First-principles data

According to DD-PBE0 on HSE06 geometries, the O–Ta complex (O_i–Ta_Hf) in ordered Hf0.5Zr0.5O2 (#7) (polar orthorhombic phase, Hf and Zr in alternate (001) planes, charge -2, spin 1/2, about C1 symmetry, nucleus: Hf with 8 O at 2.10 to 2.59 Å, 3.32 Å from the atom with the most spin) has a net spin on the atom (in its Voronoi cell) of 0.025 electrons.
According to PBEsol on HSE06 geometries, the vacancy–Sc complex (V_C–Sc_Si) in 4H-SiC (4H polytype, charge -2, spin 1/2, on the hexagonal site of C and the quasi-cubic site of Si, about Cs symmetry, nucleus: Si with 4 C at 1.88 to 1.89 Å, 5.15 Å from the atom with the most spin, mean of 2 alike) has a net spin on the atom (in its Voronoi cell) of 0.022 electrons.
According to PBEsol on HSE06 geometries, the W–Lu complex (W_Hf–Lu_Hf) in monoclinic HfO2 (#14) (charge -1, spin 1, about C1 symmetry, nucleus: W with 7 O at 1.99 to 2.19 Å, part of the defect and with the most spin) has a net spin on the atom (in its Voronoi cell) of 1.365 electrons.
At the DD-PBE0 on HSE06 geometries level, C on Ge's site next to a vacancy of Ge in diamond-cubic Ge (Fd-3m) (at the measured lattice, charge -1, spin 1/2, about Cs symmetry, nucleus: Ge with 1 C at 1.99 Å and 3 Ge at 2.48 to 2.51 Å, 1.99 Å from the atom with the most spin, mean of 3 alike) (remark: sensitive to the k-mesh) shows a net spin on the atom (in its Voronoi cell) of -0.002 electrons.
According to DD-PBE0 on HSE06 geometries, the C–C complex (C_N–C_N) in sinoite (Si2N2O) (charge -1, spin 1/2, about C1 symmetry, nucleus: Si with 1 O at 1.64 Å, 1 N at 1.75 Å and 2 C at 1.75 to 1.80 Å, 1.8 Å from the atom with the most spin) has a net spin on the atom (in its Voronoi cell) of -0.005 electrons.
According to DD-PBE0 on HSE06 geometries, the F–B complex (F_i–B_Si) in zinc-blende Si0.5Ge0.5 (an ordered alloy, charge -1, spin 1/2, about C3v symmetry, nucleus: Si with 4 Ge at 2.36 to 2.40 Å, 2.36 Å from the atom with the most spin, mean of 3 alike) (remark: this charge is never the stable one; probably depends on the cell's size) has a net spin on the atom (in its Voronoi cell) of 0.040 electrons.
According to r2SCAN on HSE06 geometries, In on Si's site next to interstitial Cr in diamond cubic Si (Fd-3m) (charge 0, spin 5/2, about C3v symmetry, nucleus: Si with 4 Si at 2.35 to 2.36 Å, 4.5 Å from the atom with the most spin, mean of 3 alike) has a net spin on the atom (in its Voronoi cell) of 0.008 electrons.
According to PBEsol on HSE06 geometries, Cu incorporated on the Hf sublattice (Cu_Hf) in HfSiO4 (#141) (charge -1, spin 1, about C2v symmetry, nucleus: Cu with 6 O at 1.99 to 2.18 Å, part of the defect and with the most spin) has a net spin on the atom (in its Voronoi cell) of 0.941 electrons.
According to DD-PBE0 on HSE06 geometries, the Mn–Al complex (Mn_Ga–Al_Ga) in wurtzite GaN (#186) (charge +1, spin 3/2, about C1 symmetry, nucleus: Mn with 4 N at 1.87 to 1.93 Å, part of the defect and with the most spin) has a net spin on the atom (in its Voronoi cell) of 3.005 electrons.
At the PBEsol on HSE06 geometries level, the H–Y complex (H_i–Y_La) in hexagonal La2O3 (#164) (charge 0, spin 1/2, about Cs symmetry, nucleus: La with 7 O at 2.35 to 2.74 Å, 4.81 Å from the atom with the most spin, mean of 2 alike) (remark: this charge is never the stable one) shows a net spin on the atom (in its Voronoi cell) of 0.005 electrons.
According to r2SCAN on HSE06 geometries, the vacancy–Ta complex (V_O–Ta_Zr) in baddeleyite (ZrO2) (charge 0, spin 1/2, on the O site with 4 Zr at a mean 2.21 Å, about C1 symmetry, nucleus: Zr with 6 O at 2.04 to 2.31 Å, 3.32 Å from the atom with the most spin) has a net spin on the atom (in its Voronoi cell) of 0.030 electrons.
According to DD-PBE0 on HSE06 geometries, the H–Ti complex (H_i–Ti_Al) in w-AlN (charge -1, spin 1/2, about Cs symmetry, nucleus: Ti with 1 H at 1.73 Å and 4 N at 1.99 to 2.13 Å, part of the defect and with the most spin) has a net spin on the atom (in its Voronoi cell) of 0.837 electrons.
At the hybrid DFT (HSE06) level, Ru incorporated on the Sn sublattice (Ru_Sn) in rutile SnO2 (#136) (charge +1, spin 3/2, about D2h symmetry, nucleus: Sn with 6 O at 2.06 to 2.13 Å, 3.74 Å from the atom with the most spin, mean of 4 alike) shows a net spin on the atom (in its Voronoi cell) of 0.002 electrons, a net s spin on the atom (in its PAW sphere) of 0.001 electrons, a net p spin on the atom (in its PAW sphere) of 0.001 electrons, a net d spin on the atom (in its PAW sphere) of 0.001 electrons and a net f spin on the atom (in its PAW sphere) of 0.001 electrons.
At the PBEsol on HSE06 geometries level, the vacancy–Hf complex (V_O–Hf_Al) in alpha-Al2O3 (charge -2, spin 1/2, about C1 symmetry, nucleus: Hf with 5 O at 2.10 to 2.33 Å, part of the defect and with the most spin) shows a net spin on the atom (in its Voronoi cell) of 0.404 electrons.
According to hybrid DFT (HSE06), Cr incorporated on the Ga sublattice (Cr_Ga) in zinc-blende GaAs (charge -1, spin 2, about Cs symmetry, nucleus: Ga with 4 As at 2.41 to 2.46 Å, 4.07 Å from the atom with the most spin, mean of 2 alike) has a net spin on the atom (in its Voronoi cell) of 0.014 electrons, a net s spin on the atom (in its PAW sphere) of 0.006 electrons, a net p spin on the atom (in its PAW sphere) of 0.005 electrons and a net d spin on the atom (in its PAW sphere) of 0.001 electrons.
At the PBEsol on HSE06 geometries level, Os incorporated on the Ga sublattice (Os_Ga) in InGaZnO4 (#10) (Ga and Zn ordered in rows, charge 0, spin 3/2, about Cs symmetry, nucleus: Os with 5 O at 1.95 to 2.22 Å, part of the defect and with the most spin) shows a net spin on the atom (in its Voronoi cell) of 2.002 electrons.
At the hybrid DFT (HSE06) level, substitutional Hg (Hg_C) in C (#227) (charge 0, spin 1, about C2v symmetry, nucleus: Hg with 4 C at 1.91 to 1.96 Å, part of the defect, 1.96 Å from the atom with the most spin) shows a net spin on the atom (in its Voronoi cell) of 0.285 electrons, a net s spin on the atom (in its PAW sphere) of -0.018 electrons, a net p spin on the atom (in its PAW sphere) of 0.269 electrons and a net d spin on the atom (in its PAW sphere) of 0.152 electrons.